Computed values

HISS gives chlorine incorporated in place of oxygen in an amorphous oxide of In, Ga and Zn in the atomic ratio 4:1:1 (O site coordinated by one Ga (2.00 Å), one Zn (2.07 Å) and two In (2.27, 2.30 Å) in the pristine host, Fermi level at CBM, relative to ½Cl2 and ½O2) (remark: a learned potential made the glass; not checked against measurements; one site in one model; includes a lasting rearrangement of the glass) a formation energy of the defect in the +1 charge state of 1.63 eV.

r2SCAN+rVV10//rev-vdW-DF2 gives Ru(CH2)/Ru(0001) (remark: the same calculation in rev-vdW-DF2 missed its lab check) a formation energy w.r.t. Ru(s) + CH4(g) + H2(g) of 1.95 eV.